Calculated properties

HISS predicts that threefold-coordinated Si with back bonds to one Ge, one O and one Si near the interface of HfO2/SiO2 on Si-strained Si0.75Ge0.25(001) (0.6 Å into the Si0.75Ge0.25 from interface 1, the upper (001) face of Si0.75Ge0.25 against SiO2, total charge 0, reaction: Si-H + H2O → Si-OH + H2) (remark: one path at one site in one model; not checked against measurements) has a TS energy vs. isolated neutral passivated site + H2O(g) of 2.00 eV. HISS gives a C dangling bond with three Si back bonds near the interface of SiO2 on 4H-SiC{0001} polar faces (0.8 Å into the 4H-SiC from interface 2, the C face, (000-1), of 4H-SiC against SiO2, total charge 0, reaction: C-H + H2O → C-OH + H2) (remark: one path at one site in one model; an end point may not be fully relaxed; not checked against measurements) a TS energy vs. isolated neutral passivated site + H2O(g) of 6.57 eV and a FS energy vs. lone neutral passivated center and H2O(g) of 2.48 eV.